Computed values

Calculations on TiWRe$_{2}$(01-12) surface (R-3m) with DFT-r2SCAN yield a work function of 4.1 eV.